Compound & Symmetry & Case & Functional & Result \\
\hline
silver gold tin antimonide (Ag2Au2SnSb) & P4mm & - & HISS & DOS within ~0.4 eV of EF 0.246 states/eV per atom \\
intermetallic HfTa2W3 & Amm2 & fixed TiTa2W3 cell & AM05 & DOS within ~0.2 eV of EF 0.866 states/eV per atom \\